Crystal; Symmetry; observed; Method; Result
Fe2Co3Si; No. 164; -; r²SCAN; "modulus of rigidity (G) 122 GPa; E 307 GPa"
lead(II) oxide (PbO); No. 63; PbO (β (yellow)): formation enthalpy = -51.94 kcal/mol (298 K); r²SCAN; ΔEf -1.22 eV/atom
Ca2AgN; No. 63; -; r²SCAN; atomic volume 20.2 Å3/atom
WC-type ZrSe; P-6m2; -; r²SCAN; atomic volume 20.1 Å3/atom